formula  symmetry  case  functional  conduction-band effective mass [m₀]
NaPSe₃  P1̄  -  r²SCAN-L  0.72
SnGeSe₃  P2₁/c  two-dimensional structure, 2 layers thick  HISS  1.23
SnO  Pca21  sheet, 1 layer  r²SCAN+rVV10  0.71
In2GaAlTe4  C2  -  HISS  0.33
MoBiF6  R-3  -  HISS  0.81
calcium tin bromide CaSn₂Br₆  C2/m  two-dimensional structure, 1-layer-thick film  DFT (LDA)  0.45
Cd₂BiSbAs₂O₁₀  P1  -  LAK  1.05
Rb₃NbS₂Te₂  Fmm2  -  HISS  1.00